DFT results

With PBEsol, we obtain for Si: silicon with 1 C and 2 Si added, structure b6ae97 a relative energy (starting structure = 0) of -2.79 eV.